First-principles data

With r²SCAN, we obtain for Cr4Cd2CAs (P-3m1) (remark: not the ground state; doubtful) an elastic constant C33 of 284.6 GPa, an elastic constant C44 of 77.09 GPa, a Poisson's ratio (Hill average) of 0.268, a longitudinal speed of sound in a polycrystal of 5.826 km/s, a transverse speed of sound in a polycrystal of 3.278 km/s and an elastic Debye temperature of 456.3 K.
With GGA-PBEsol, we obtain for yttrium bismuth sulfide (Y4BiS3) (I4/mmm) an elastic constant C33 of 222.6 GPa, an elastic constant C44 of 22.37 GPa, a Poisson's ratio (Hill average) of 0.290, a longitudinal speed of sound in a polycrystal of 4.864 km/s, a transverse speed of sound in a polycrystal of 2.645 km/s and an elastic Debye temperature of 308.5 K.
Calculations on tantalum iron antimonide (Ta6FeSb2) (P-62m) with GGA-PBEsol yield an elastic constant C33 of 269.4 GPa, an elastic constant C44 of 74.34 GPa, a Poisson's ratio (Hill average) of 0.335, a longitudinal speed of sound in a polycrystal of 4.506 km/s, a transverse speed of sound in a polycrystal of 2.243 km/s and an elastic Debye temperature of 288.0 K.
With HSE, we obtain for gold aluminum gallium oxide (Au2AlGaO4) (R-3m) an elastic constant C33 of 499.9 GPa, an elastic constant C44 of 33.71 GPa, a Poisson's ratio (Hill average) of 0.332, a longitudinal speed of sound in a polycrystal of 5.288 km/s, a transverse speed of sound in a polycrystal of 2.654 km/s and an elastic Debye temperature of 391.7 K.
With GGA-PBEsol, we obtain for barium lanthanum telluride (BaLa5Te8) (I-4) an elastic constant C33 of 107.1 GPa, an elastic constant C44 of 25.58 GPa, a Poisson's ratio (Hill average) of 0.270, a longitudinal speed of sound in a polycrystal of 3.664 km/s, a transverse speed of sound in a polycrystal of 2.058 km/s and an elastic Debye temperature of 215.1 K.
With GGA-PBEsol, we obtain for intermetallic Sc4AgNi2Zn (R-3m) an elastic constant C33 of 151.9 GPa, an elastic constant C44 of 34.23 GPa, a Poisson's ratio (Hill average) of 0.341, a longitudinal speed of sound in a polycrystal of 5.114 km/s, a transverse speed of sound in a polycrystal of 2.513 km/s and an elastic Debye temperature of 327.0 K.
Calculations on ordered Sn0.5Ge0.5O2 (I-4) with GGA-PBEsol yield an elastic constant C33 of 23.21 GPa, an elastic constant C44 of 8.67 GPa, a longitudinal speed of sound in a polycrystal of 2.865 km/s, a transverse speed of sound in a polycrystal of 1.554 km/s and an elastic Debye temperature of 194.6 K.
With r²SCAN, we obtain for lanthanum ruthenium boride (LaRu12B6) (R-3m) an elastic constant C33 of 402.9 GPa, an elastic constant C44 of 111.1 GPa, a Poisson's ratio (Hill average) of 0.316, a longitudinal speed of sound in a polycrystal of 6.391 km/s, a transverse speed of sound in a polycrystal of 3.313 km/s and an elastic Debye temperature of 475.9 K.
Calculations on barium lead sulfide (Ba2PbS3) (P-3m1) (in the Ba2CaS3 lattice) with r²SCAN yield an elastic constant C33 of 83.84 GPa, an elastic constant C44 of 43.20 GPa, a Poisson's ratio (Hill average) of 0.293, a longitudinal speed of sound in a polycrystal of 4.205 km/s, a transverse speed of sound in a polycrystal of 2.274 km/s and an elastic Debye temperature of 244.2 K.
Calculations on ordered Sn0.2Si0.8 (I41/amd) with GGA-PBEsol yield an elastic constant C33 of 128.1 GPa, an elastic constant C44 of 58.24 GPa, a Poisson's ratio (Hill average) of 0.245, a Vickers hardness (empirical estimate) of 7.337 GPa, a longitudinal speed of sound in a polycrystal of 6.503 km/s and a transverse speed of sound in a polycrystal of 3.780 km/s.
Calculations on zirconium ruthenium silicide (Zr6RuSi2) (P-62m) with HSE yield an elastic constant C33 of 162.4 GPa, an elastic constant C44 of 70.21 GPa, a Poisson's ratio (Hill average) of 0.307, a longitudinal speed of sound in a polycrystal of 5.589 km/s, a transverse speed of sound in a polycrystal of 2.947 km/s and an elastic Debye temperature of 364.3 K.
With HSE, we obtain for lanthanum aluminum oxide (La4Al2O) (I4/mmm) an elastic constant C33 of 72.43 GPa, an elastic constant C44 of 16.88 GPa, a Poisson's ratio (Hill average) of 0.296, a longitudinal speed of sound in a polycrystal of 4.199 km/s, a transverse speed of sound in a polycrystal of 2.260 km/s and an elastic Debye temperature of 244.9 K.
Calculations on MgCdY6Al4 (P4/mmm) with GGA-PBEsol yield an elastic constant C33 of 75.56 GPa, an elastic constant C44 of 63.64 GPa, a Poisson's ratio (Hill average) of 0.274, a longitudinal speed of sound in a polycrystal of 4.831 km/s, a transverse speed of sound in a polycrystal of 2.697 km/s and an elastic Debye temperature of 311.4 K.
Calculations on chromium zinc nitride (Cr2ZnN) (P63/mmc) with HSE yield an elastic constant C33 of 340.3 GPa, an elastic constant C44 of 121.7 GPa, a Poisson's ratio (Hill average) of 0.236, a longitudinal speed of sound in a polycrystal of 7.088 km/s, a transverse speed of sound in a polycrystal of 4.167 km/s and an elastic Debye temperature of 625.9 K.
With GGA-PBEsol, we obtain for lanthanum nickel boride (LaNi12B6) (R-3m) an elastic constant C33 of 341.0 GPa, an elastic constant C44 of 110.9 GPa, a Poisson's ratio (Hill average) of 0.287, a longitudinal speed of sound in a polycrystal of 6.646 km/s, a transverse speed of sound in a polycrystal of 3.634 km/s and an elastic Debye temperature of 560.3 K.
Calculations on magnesium scandium hafnium oxide (MgSc2HfO6) (R3) with GGA-PBEsol yield an elastic constant C33 of 246.9 GPa, an elastic constant C44 of 80.94 GPa, a Poisson's ratio (Hill average) of 0.297, a longitudinal speed of sound in a polycrystal of 7.060 km/s, a transverse speed of sound in a polycrystal of 3.791 km/s and an elastic Debye temperature of 559.0 K.
With r²SCAN, we obtain for Br2 Cl4 S1 Tl2 (I4/mmm) an elastic constant C33 of 28.83 GPa, an elastic constant C44 of 12.10 GPa, a Poisson's ratio (Hill average) of 0.287, a longitudinal speed of sound in a polycrystal of 2.552 km/s, a transverse speed of sound in a polycrystal of 1.396 km/s and an elastic Debye temperature of 153.6 K.
Calculations on Pt4NiHg (P4/mmm) with DFT-LDA yield an elastic constant C33 of 295.7 GPa, an elastic constant C44 of 59.90 GPa, a largest spin moment on one atom of 0.600 μB, an orbital moment of the most magnetic element of 0.006 μB, a Poisson's ratio (Hill average) of 0.392 and a longitudinal speed of sound in a polycrystal of 4.097 km/s.
With GGA-PBEsol, we obtain for Ti6SnBi2 (P-62m) (on the lattice of Zr6SnBi2) an elastic constant C33 of 60.81 GPa, an elastic constant C44 of 19.56 GPa, a Poisson's ratio (Hill average) of 0.367, a longitudinal speed of sound in a polycrystal of 2.870 km/s, a transverse speed of sound in a polycrystal of 1.317 km/s and an elastic Debye temperature of 155.4 K.
With GGA-PBEsol, we obtain for intermetallic Ta3Cu2 (I4/mmm) an elastic constant C33 of 304.1 GPa, an elastic constant C44 of 81.65 GPa, a Poisson's ratio (Hill average) of 0.337, a longitudinal speed of sound in a polycrystal of 4.498 km/s, a transverse speed of sound in a polycrystal of 2.230 km/s and an elastic Debye temperature of 300.1 K.
Calculations on Sc3Ni2Ag (P4/mmm) (on the lattice of Sc3Pd2Ag) with r²SCAN yield an elastic constant C33 of 111.5 GPa, an elastic constant C44 of 29.50 GPa, a Poisson's ratio (Hill average) of 0.301, a longitudinal speed of sound in a polycrystal of 4.594 km/s, a transverse speed of sound in a polycrystal of 2.453 km/s and an elastic Debye temperature of 307.7 K.
With GGA-PBEsol, we obtain for Mn1 O6 S1 Sr1 (P312) an elastic constant C33 of 165.3 GPa, an elastic constant C44 of 49.24 GPa, a largest spin moment on one atom of 2.446 μB, a Poisson's ratio (Hill average) of 0.291, a longitudinal speed of sound in a polycrystal of 7.018 km/s and a transverse speed of sound in a polycrystal of 3.809 km/s.
Calculations on C1 I2 La2 (P-3m1) with vdW-DF-cx yield an elastic constant C33 of 43.00 GPa, an elastic constant C44 of 10.68 GPa and a Poisson's ratio (Hill average) of 0.267.
With r²SCAN, we obtain for Br2 H1 In1 (I4/mcm) an elastic constant C33 of 14.35 GPa, an elastic constant C44 of 5.62 GPa, a Poisson's ratio (Hill average) of 0.330, a longitudinal speed of sound in a polycrystal of 2.414 km/s, a transverse speed of sound in a polycrystal of 1.217 km/s and an elastic Debye temperature of 134.7 K.
Calculations on aluminum copper silver oxide (Al2CuAgO4) (P-6m2) with HSE yield an elastic constant C33 of 544.5 GPa, an elastic constant C44 of 22.65 GPa and a Poisson's ratio (Hill average) of 0.326.
With rVV10, we obtain for O1-NiO2 (P-3m1) an elastic constant C33 of 49.70 GPa, an elastic constant C44 of 11.95 GPa and a Poisson's ratio (Hill average) of 0.255.
Calculations on potassium lanthanum oxide (KLaO2) (P63/mmc) (at 10 GPa) with r²SCAN yield an elastic constant C33 of 142.0 GPa, an elastic constant C44 of 37.56 GPa, a Poisson's ratio (Hill average) of 0.320, a longitudinal speed of sound in a polycrystal of 5.781 km/s, a transverse speed of sound in a polycrystal of 2.972 km/s and an elastic Debye temperature of 388.3 K.
With GGA-PBEsol, we obtain for intermetallic La2Pd2Sn (P4/mbm) an elastic constant C33 of 114.5 GPa, an elastic constant C44 of 38.08 GPa, a Poisson's ratio (Hill average) of 0.337, a longitudinal speed of sound in a polycrystal of 3.838 km/s, a transverse speed of sound in a polycrystal of 1.902 km/s and an elastic Debye temperature of 220.9 K.
Calculations on C2 Hf1 N2 Ti3 (R-3m) with r²SCAN yield an elastic constant C33 of 522.4 GPa, an elastic constant C44 of 200.7 GPa, a Poisson's ratio (Hill average) of 0.205, a longitudinal speed of sound in a polycrystal of 8.447 km/s, a transverse speed of sound in a polycrystal of 5.143 km/s and an elastic Debye temperature of 774.8 K.
Calculations on BeZn3Se4 (I-42m) with GGA-PBEsol yield an elastic constant C33 of 96.85 GPa, an elastic constant C44 of 44.44 GPa, a Poisson's ratio (Hill average) of 0.290, a longitudinal speed of sound in a polycrystal of 4.670 km/s, a transverse speed of sound in a polycrystal of 2.538 km/s and an elastic Debye temperature of 306.1 K.
Calculations on ordered Sc0.25Al0.75N (R3m) with r²SCAN yield an elastic constant C33 of 419.1 GPa, an elastic constant C44 of 21.84 GPa and a Poisson's ratio (Hill average) of 0.352.
With r²SCAN, we obtain for palladium lead phosphide (Pd5PbP) (P4/mmm) an elastic constant C33 of 215.1 GPa, an elastic constant C44 of 30.78 GPa, a Poisson's ratio (Hill average) of 0.379, a longitudinal speed of sound in a polycrystal of 4.303 km/s, a transverse speed of sound in a polycrystal of 1.900 km/s and an elastic Debye temperature of 252.5 K.